DFT results

| Compound | Case | Method | Remark | Defect correlation energy U_eff [eV] |
|---|---|---|---|---|
| molecular O2 at an interstitial site in a-In-Ga-O (In:Ga atomic ratio 1:2) | void-adjacent site whose q = 0 configuration is triplet O2 with neither O metal-bound | HISS | a learned potential made the glass; not checked against measurements, and a related check on crystals missed; one site in one model; includes a lasting rearrangement of the glass | 0.32 |
| substitutional nitrogen impurity (N_O) in amorphous InGaZnO4 | O site originally coordinated by Zn (1.97 Å) and three In (2.06, 2.20 and 2.21 Å) | r²SCAN | a learned potential made the glass; not checked against measurements, and a related check on crystals missed; a single hole may be bound too weakly; one site in one model; the holes would rather be in the valence band | 0.85 |